Computed values

When Sc2Ge2SeS4 in P3m1, no. 156 is calculated with LDA, the directionally averaged hole effective mass (harmonic mean) is 0.533 m0.
When Bi4Se4I3Br in Pm, no. 6 is calculated with r²SCAN, the directionally averaged hole effective mass (harmonic mean) is 1.086 m0.
We ran rSCAN on MoWO6 in P4mm, no. 99 (remark: doubtful) and found that its directionally averaged hole effective mass (harmonic mean) is 1.647 m0.
When Al4NAs3 in I-42m is calculated with GGA-PBE (remark: doubtful), the directionally averaged hole effective mass (harmonic mean) is 0.582 m0.
We ran PBE+D3(BJ) on In2Al2GaAs5 in C2 and found that its directionally averaged hole effective mass (harmonic mean) is 0.125 m0.
We ran WC on Ag2TlInI4 in I422, no. 97 and found that its directionally averaged hole effective mass (harmonic mean) is 0.386 m0 and its enthalpy of mixing ΔH_mix from the I4/mcm end members AgTlI2 and AgInI2 is 0.414 meV/atom.
We ran GGA-PBEsol on Al4HfZrO10 in Amm2, no. 38 and found that its directionally averaged hole effective mass (harmonic mean) is 1.094 m0.
We ran GGA-PBE on TiSiO4 in Cmmm and found that its directionally averaged hole effective mass (harmonic mean) is 1.814 m0.
We ran r²SCAN on SnGe2SeTe2 in P3m1 and found that its directionally averaged hole effective mass (harmonic mean) is 0.203 m0.
When Ga3Al3As3Sb2P in P31m, no. 157 is calculated with LDA, the directionally averaged hole effective mass (harmonic mean) is 0.183 m0, the Voigt–Reuss–Hill shear modulus is 40.60 GPa, the Hill-averaged Young's modulus is 102.0 GPa, the ω_max(Γ) of the simulation cell is 395.8 cm^-1, the enthalpy of mixing ΔH_mix from the P3m1 end members GaAlAsSb and GaAlAsP is -6.731 meV/atom and the VRH Poisson's ratio is 0.257.
We ran SCAN on a two-dimensional (2D) nanosheet of CeZrO2S2 in R3m, no. 160 (number of layers: 1) (remark: doubtful) and found that its directionally averaged hole effective mass (harmonic mean) is 0.740 m0.
When a two-dimensional (2D) nanosheet of LiO4I in I41/a, no. 88 (3 layers thick) is calculated with PBEsol+D3 (remark: doubtful), the directionally averaged hole effective mass (harmonic mean) is 3.364 m0.
When WSSe in Cm, no. 8 is calculated with GGA-PBE, the directionally averaged hole effective mass (harmonic mean) is 0.721 m0.
We ran GGA-PBEsol on MgCd2ZnTeSe3 in P1, no. 1 and found that its directionally averaged hole effective mass (harmonic mean) is 0.239 m0, its Voigt–Reuss–Hill shear modulus is 16.97 GPa, its Hill-averaged Young's modulus is 45.73 GPa, its ω_max(Γ) of the simulation cell is 281.8 cm^-1, its enthalpy of mixing ΔH_mix from the I-4 end members MgCd2ZnTe4 and MgCd2ZnSe4 is 8.601 meV/atom and its VRH Poisson's ratio is 0.348.
We ran r2SCAN+D3(BJ) on Th2SiGeO8 in I-4m2, no. 119 and found that its directionally averaged hole effective mass (harmonic mean) is 1.414 m0, its ω_max(Γ) of the simulation cell is 901.2 cm^-1 and its enthalpy of mixing ΔH_mix from the I41/amd end members ThSiO4 and ThGeO4 is 4.817 meV/atom.
When Y4HfTi2SnO14 in C2/m is calculated with LDA, the directionally averaged hole effective mass (harmonic mean) is 1.107 m0.
When Li2Sr6SbAsO12 in R-3, no. 148 is calculated with PBEsol+D3, the directionally averaged hole effective mass (harmonic mean) is 2.086 m0.
We ran GGA-PBE on TlIn2SbS4 in I-42m, no. 121 and found that its directionally averaged hole effective mass (harmonic mean) is 0.535 m0.
We ran PBE+D3(BJ) on a sheet of Hf4TiS10 in C2/m (1 layer) and found that its directionally averaged hole effective mass (harmonic mean) is 0.232 m0.
When LuIn3Al4O12 in R3 is calculated with mBJ (remark: doubtful), the directionally averaged hole effective mass (harmonic mean) is 3.313 m0.
We ran GGA-PBE on Ca2Pt3O8 in R-3m, no. 166 and found that its directionally averaged hole effective mass (harmonic mean) is 3.080 m0.
We ran MS2 on LiGaS2 in I-42d and found that its directionally averaged hole effective mass (harmonic mean) is 0.614 m0.
When Cs4BrCl3 in Im-3m, no. 229 is calculated with GGA-PBEsol, the directionally averaged hole effective mass (harmonic mean) is 1.082 m0, the Voigt–Reuss–Hill shear modulus is 10.54 GPa, the Hill-averaged Young's modulus is 26.42 GPa, the ω_max(Γ) of the simulation cell is 106.5 cm^-1, the enthalpy of mixing ΔH_mix from the Pm-3m end members CsBr and CsCl is 6.172 meV/atom and the VRH Poisson's ratio is 0.253.
We ran LDA on a two-dimensional (2D) nanosheet of FeC2N2Te2 in C2/m, no. 12 (2 layers thick) (remark: doubtful) and found that its directionally averaged hole effective mass (harmonic mean) is 2.930 m0.